DFT results

At the ωB97M-V/SMD//B3LYP-D4 level, the aqueous cleavage of the Ga-O bond of [Ga(OH)3-OSi(OH)3]⁻ (a cluster model of a silicate of Ga) by H3PO4 (3 further explicit waters, etchant at 1 mol/L, a path on which the metal first binds the new group) (remark: this method missed its lab check; includes the metal's uptake of water; the metal may hold too few waters; forms with a further bridge, which can be much lower, were left out) shows a Gibbs energy of the reactant complex relative to the separated reactants (25 °C) of -20.8 kJ/mol, a Gibbs energy of the first transition state relative to the separated reactants (Ga-O forms, 25 °C) of 2.6 kJ/mol, a Gibbs energy of the first intermediate relative to the separated reactants (with the bond whole and a new group other than water on the metal, 25 °C) of -39.1 kJ/mol, a Gibbs energy of the second transition state relative to the separated reactants (H transfer, 25 °C) of -8.0 kJ/mol, a Gibbs energy of the second intermediate relative to the separated reactants (with the bond whole and a new group other than water on the metal, 25 °C) of -13.1 kJ/mol and a Gibbs energy of the product complex relative to the separated reactants (25 °C) of -24.1 kJ/mol. At the transition-state theory on r2SCAN+rVV10 level, tricarbonyl(trimethylenemethane)ruthenium adsorbed on a full inhibitor layer of tris(dimethylamino)(methyl)silane (bound by SiMe(NMe2)3 + H* → SiC5H15N2* + C2H7N; 1.4 per nm²), less one molecule per cell, on amorphous SiO2 with 4.1 OH per nm² (1.45 nm² cell, gas at 10 Pa) (remark: not checked against measurements; one patch of a glass that a learned potential made; the slab has a lower form; with estimated vibrations) shows a log10 of the equilibrium fractional coverage by the intact molecule, ignoring reactions (250 °C) of -6.8. According to LAK on r2SCAN geometries, an O atom (bonded to 2 In, 1 Ga and 1 Zn; 3.73 Å from the defect) at an O vacancy holding two H (charge 0; as two H on metals; the missing O was bonded to 3 In; nearest metals In at 2.0 Å, In at 2.2 Å, In at 2.3 Å, Ga at 3.0 Å and Zn at 3.1 Å) in amorphous In-Ga-Zn oxide (In:Ga:Zn = 4:2:3) (remark: such values missed their lab check; a learned potential made the glass) has a quadrupole coupling C_Q of ¹⁷O of -2.68 MHz. At the r2SCAN+rVV10 level, BMe3 adsorbed on bare Si(100), with buckled dimers (p(2×2)) (molecular adsorption, coverage 0.85 nm⁻²) (remark: at best metastable, as a reacted form is lower in r2SCAN+rVV10) shows a shortest bond from adsorbate B to surface Si of 2.15 Å and a largest change in B-C bond length on adsorption of 0.059 Å. At the HSE06 hybrid DFT level, an O monovacancy adjacent to a Hf monovacancy in baddeleyite-type hafnium dioxide (charge -1, spin 1/2, on the O site with 3 Hf at a mean 2.08 Å, about C1 symmetry, nucleus: O with 2 Hf at 1.93 to 1.98 Å, 2.79 Å from the atom with the most spin) (remark: this charge is never the stable one) shows a net p spin on the atom (in its PAW sphere) of 0.027 electrons. According to HSE06 on r2SCAN geometries, an O atom (bonded to 3 In and 1 Ga; 2.87 Å from the defect) at interstitial H (charge +1; as a hydroxyl; nearest metals In at 2.6 Å, In at 2.6 Å, In at 2.9 Å, Ga at 3.1 Å and In at 3.1 Å) in low-density a-InGaZnO₄ model with ρ = 5.24 g·cm⁻³ (remark: such values missed their lab check; a learned potential made the glass) has a quadrupole coupling C_Q of ¹⁷O of 2.34 MHz. At the ωB97X-D3(BJ) level, gaseous AlH(NEtMe2)⁻ (doublet, in loosely held pieces, anion of: (ethyldimethylamine)hydridoaluminium) (remark: more diffuse functions might bind the anion more; the ion is at best metastable) shows a shortest Al-H distance of 1.697 Å and a Al-N distance of 4.373 Å. According to CCSD(T)//ωB97X-D3(BJ), the gas-phase dissociative ionization e⁻ + SeHBr → SeH⁺ + Br + 2 e⁻ (remark: not checked against measurements) has a thermochemical threshold energy at 0 K of 11.78 eV. According to rev-vdW-DF2//r2SCAN+rVV10, dicarbonyl(cyclopentadienyl)cobalt adsorbed on a full inhibitor layer of bis(dimethylamino)dimethylsilane (bound by SiMe2(NMe2)2 → SiC6H17N2* + ½ H2; 1.9 per nm²), less one molecule per cell, on clean ruthenium (0001) surface (1.57 nm² periodic slab model) (remark: not checked against measurements) has a molecular adsorption energy (negative if bound) of -2.99 eV. According to harmonic transition-state theory on rev-vdW-DF2, the reaction CH2CCHCCH2* → CH2CCHCCH* + H* on Si-terminated PtSi(011) (axes b < a < c) (remark: this method missed its lab check on barriers) has a log10 of the forward rate constant in s⁻¹ (200 °C) of -0.1, a log10 of the forward rate constant in s⁻¹ (300 °C) of 2.0, a log10 of the forward rate constant in s⁻¹ (400 °C) of 3.6 and a log10 of the backward rate constant in s⁻¹ (300 °C, per site at unit coverages) of -0.2. At the PBE0-D3(BJ)//ωB97X-D3(BJ) level, the gas-phase ion-pair formation e⁻ + GeMe(OH)3 → GeMe(OH)2⁺ + OH⁻ + e⁻ (remark: not checked against measurements) shows a thermochemical threshold energy at 0 K of 9.76 eV. At the HSE06 ΔSCF on r2SCAN geometries level, an O atom (neighbours In at 2.09 Å (which has 6 O), In at 2.15 Å (5 O), In at 2.17 Å (5 O), In at 2.22 Å (6 O)) in In₂O₃ in the amorphous state (non-defective cell, melt-quench realization 4) (remark: not checked against measurements; a learned potential made the glass) shows a core-level O 1s binding-energy shift (relative to its element's mean in the defect-free film) of 0.09 eV.